* Co9 Ta2 Ti1 [P-3m1, trigonal]: GGA-PBE average volume per atom 11.8 Å^3/atom
* ordered Cd0.5Zn0.5O [Pmc21, orthorhombic], +1.5% (010) biaxial strain: GGA-PBE (remark: doubtful: so small a gap may close between the k-points) calculated E_g 0.06 eV
* GaAl2As3 [P3m1], +1.2% biaxial strain in the (0001) plane: GW (G₀W₀@PBE) calculated E_g 1.56 eV
* C2 Si1 Zr1 [R3m, rhombohedral]: GGA-PBEsol softest optical mode frequency at q = 0 (negative if unstable) 128.6 1/cm